Computed values

Crystal & Space group & Theory & Formation energy from the elements [eV/atom] \\
\hline
Cs$_2$CaBr$_4$ & I4/mmm, no. 139 & r2SCAN+rVV10 & -2.19 \\